Calculated properties

HSE06 hybrid DFT run on LaCu2Zn2 (Fmmm) finished: calculated bandgap = 0.00 eV
MACE-MPA-0 (machine-learned potential) run on PdTe (R3m) (remark: without LO-TO splitting) finished: highest-frequency Γ mode without LO–TO splitting = 149 cm^-1
HSE06 hybrid DFT run on CaAuCuGe2 (I-4m2) finished: calculated bandgap = 0.00 eV
DFT (PBEsol) run on ZnTa3B8 (P6/mmm) finished: volume per atom = 9.1 A^3/atom